Calculated properties

| Crystal | Symmetry | Case | Method | Lowest Γ-point phonon frequency excluding acoustic modes (imaginary reported as negative) [cm^-1] |
|---|---|---|---|---|
| ScInSe2 | No. 194 | -1% (0001) biaxial strain | GGA-PBEsol | 41.78 |
| LaIrGe3 | No. 107 | - | SevenNet-0 (machine-learned potential) | 55.88 |
| Ti5Pd | No. 65 | under uniaxial strain of +3% in the [100] direction | GGA-PBEsol | 65.28 |
| Hf3Nb5Ru4 | No. 139 | under uniaxial strain of +2% in the [001] direction | SevenNet-l3i5 (machine-learned potential) | -42.82 |